Computed values

With r2SCAN ΔSCF on r2SCAN+rVV10 geometries, we obtain for a surface O atom (bonded to Si, and to Hf of the adsorbate; 0.1 Å below the adsorbate-free surface's top heavy atom) beside the adsorbed product of the step O-H* + O-Hf(OMe)3* → (O)2Hf(OMe)2* + MeOH (earlier: Hf(OMe)4 monomer binds at O-H and loses OMe as MeOH) on a-SiO2 functionalized with OH at 4.1 groups/nm² (surface concentration Γ = 0.69 nm⁻²) (remark: its lab check passed, but had no case like this; one small patch, and a learned potential made the glass; the surface is metastable, as it has a lower form; the product may have lower forms) a binding energy Eb of the oxygen 1s level with respect to the vacuum level of the surface without adsorbates (calibrated to one measured line) of 537.10 eV, a ΔBE(O 1s) vs. the substrate peak of -1.10 eV, an initial-state O 1s chemical shift referenced to the substrate signal of -0.71 eV and an O 1s final-state shift vs. the substrate line of -0.39 eV.